First-principles data

At the LDA+U level, TiHfPbSrO6 (I-4) (remark: doubtful) shows a hole mass (harmonic mean over directions) of 1.152 m_e.

At the GGA-PBE level, the (100) facet of In4K (I4/mmm) (7.4 Å film) shows a work function of 3.52 eV.

At the PET-MAD-S 1.6 (machine-learned potential) level, the (110) facet of ZnMgHF3 (Cmcm) (13.5 Å film) shows a surface energy of 0.70 J/m².

According to r²SCAN, a neutral vacant aluminum site (Va_Al) (next to 8 Al and 4 Co) in Al5Co (P2/m) (36-atom cell, Al-rich) (remark: doubtful: it includes the strain energy of another functional's geometry) has a formation energy of 0.93 eV.

According to GGA-PBEsol, VInLiNa3O6 (P1) (remark: doubtful) has a mean electron effective mass of 4.59 electron masses.

At the HSE06@PBE level, the (110) surface of CsKO (F-43m) (9.3 Å film) shows an ionization potential of 3.36 eV.

According to GGA-PBEsol, SnPb4S2Te3 (R-3m) has a volume of 29.6 Å³ per atom.

According to r²SCAN, MoSiC2 (P63mc) has a density of states within about 0.4 eV of the Fermi level of 0.420 states/eV per atom.

According to PET-OMat-S (machine-learned potential), the (11-20) facet of AlGaBAs3 (P3m1) (9.6 Å film) has a surface energy of 0.44 J/m².

At the PBEsol+D3(BJ) level, the (11-20) facet of HgCdTe2 (P3m1) (9.2 Å film) shows an ionization potential of 5.23 eV.

At the MACE-MPA-0 (machine-learned potential) level, a neutral vacant hafnium site (Va_Hf) (next to 6 C) in Hf5C2N3 (C2/m) (30-atom cell, from the pure elements) shows a formation energy of 6.69 eV.

According to HSE06@PBE, the (11-20) facet of Al2InAs3 (P3m1) (8.2 Å film) has a computed band gap of 1.76 eV.